Calculated properties

Crystal & Space group & System & Method & Result \\
\hline
IrO2 & P42/mnm & P substituting for Ir, 1 in 8 & DFT (PBEsol) & N(E) within ~0.4 eV of E$_{F}$ 0.384 states/eV per atom \\
SrCo2C2 & I4/mmm & Ni substituting for Co, 1 in 10 & hybrid DFT (HSE06) & N(E) within ~0.4 eV of E$_{F}$ 0.149 states/eV per atom \\
MgCu3Zn9 & P-1 & neutral Zn vacancy (14-fold site), 26-atom cell & DFT (PBEsol) & N(E) within ~0.4 eV of E$_{F}$ 0.231 states/eV per atom \\
HgInCl & #139 & Zn replacing In (ZnIn), substitution level 1/10 & rVV10 & N(E) within ~0.4 eV of E$_{F}$ 0.126 states/eV per atom \\
HfFe2Al & P4/mmm & - & DFT (PBEsol) & N(E) within ~0.4 eV of E$_{F}$ 1.038 states/eV per atom; spin polarization P close to the Fermi level -44.36 %; Voigt–Reuss–Hill shear modulus 94.34 GPa; Hill-averaged Young's modulus 241.6 GPa; C$_{11}$ 309.3 GPa; C$_{12}$ 120.1 GPa \\
ordered Mg$_{0.5}$Zn$_{0.5}$Sc & #99 & neutral Mg vacancy (VMg), calculated in a cell of 32 atoms & DFT (r2SCAN) & N(E) within ~0.4 eV of E$_{F}$ 0.980 states/eV per atom \\
Co$_{4}$Ni$_{3}$ & #176 & neutral Ni-on-Co antisite (NiCo) (next to 7 Co and 5 Ni), calculated in a cell of 28 atoms & DFT (PBEsol) & N(E) within ~0.4 eV of E$_{F}$ 1.059 states/eV per atom; spin polarization P close to the Fermi level -64.25 %; total magnetic moment per cell 33.02 μB; max. atomic spin moment m$_{s}$ 1.692 μB \\
Ta6WC7 & C2/m & neutral W-on-Ta antisite (site 1 of 3), 56-atom cell & HSE03 & N(E) within ~0.4 eV of E$_{F}$ 0.291 states/eV per atom \\
SrMgPdGe$_{2}$ & #119 & - & DFT (PBEsol) & N(E) within ~0.4 eV of E$_{F}$ 0.371 states/eV per atom \\
Pt2Ni2Cu2Al9 & P-3m1 & Sn substituting for Al (next to 6 Ni), 1 in 27 & optB88-vdW & N(E) within ~0.4 eV of E$_{F}$ 0.213 states/eV per atom \\
Sr2MgPd4Si3 & P-4m2 & - & hybrid DFT (HSE06) & N(E) within ~0.4 eV of E$_{F}$ 0.425 states/eV per atom \\
Fe$_{2}$Co$_{5}$Ni$_{3}$ & #156 & - & rev-vdW-DF2 & N(E) within ~0.4 eV of E$_{F}$ 1.399 states/eV per atom; spin polarization P close to the Fermi level -23.63 %; max. atomic spin moment m$_{s}$ 2.046 μB \\